compound, symmetry, case, theory, DOS within ~0.2 eV of EF [states/eV per atom]
Hf2S3, C2/m, -, HSE03, 0.361
La3N2S, P-3m1, "(11-20) facet, 9.5 Å thin film", optB88-vdW, 0.352
MoPd5, P-62m, -, N12, 0.997
N4ScZr4, I4/m, "(001) facet, 9.1 Å thin film", PBEsol, 0.478